HfCoGe in Pnma, -2.4% biaxial strain in the (001) plane | r2SCAN meta-GGA (remark: doubtful) | strain-induced change in total energy 15.85 meV per atom